Computed values

solid Ba(thd)2(thf)4, molecular crystal, space group C2/c, 2 formula units per primitive cell / rev-vdW-DF2 / d_avg(Ba–O): 2.751 Å / smallest intermolecular C–H separation: 2.79 Å / shortest intermolecular hydrogen–hydrogen contact distance: 2.29 Å / shortest intermolecular carbon–carbon contact distance: 3.58 Å